## RuNiSi4 (P4/mmm)
LDA results
density of states N(E) averaged over approximately EF ± 0.2 eV: 0.350 states/eV per atom

## InAlN2 (R3m), Zn substituting for In, 1 in 7
HSE06+D3(BJ) results
calculated widest DOS gap near the Fermi level EF: 1.913 eV
calculated gap between the highest occupied and lowest unoccupied levels: 0.000 eV
experiment: Al0.5In0.5N (alloy, wurtzite, P63mc): optical gap = 2.56 eV (film, sputtered on sapphire, degenerate n-type 10^20-10^21 cm-3, Burstein-Moss shifted)